{"formula": "a regular As-As bond near the interface of Al2O3 on As-terminated In0.5Ga0.5As(001)", "case": "1.2 Å into the In0.5Ga0.5As from interface 1, the upper As-terminated (001) face of In0.5Ga0.5As against Al2O3", "xc": "hybrid DFT (HSE06)", "remark": "one site in one model; one charge is only metastable; this method missed its lab check", "+2/+1 trap level above the In0.5Ga0.5As valence band edge [eV]": -0.19, "+1/0 trap level above the In0.5Ga0.5As valence band edge [eV]": -0.18}